Computed values

r2SCAN meta-GGA predicts that Ni1 O8 Th5 (space group P-3m1) (remark: the magnetic order is undecided) has a largest site-resolved magnetic moment of 0.09 Bohr magnetons, a volume magnetization μ_0M of 0.03 T and an absolute value of the spin polarization at E_F of 20 %.